Simulation summary

Q: What does HSE06 on r²SCAN geometries give for an O atom (bonded to 2 In and 2 Ga; 2.66 Å from the defect) at an O vacancy holding one H (charge +1; as H on metal; the missing O was bonded to 2 In and 2 Ga; nearest metals Ga at 1.8 Å, In at 2.1 Å, Ga at 2.3 Å, In at 2.5 Å and In at 3.6 Å) in amorphous InGaZnO4 generated with a cooling rate of 270 K/ps (remark: such values missed their lab check; a learned potential made the glass)?
A: The quadrupole coupling C_Q of ¹⁷O is 4.30 MHz.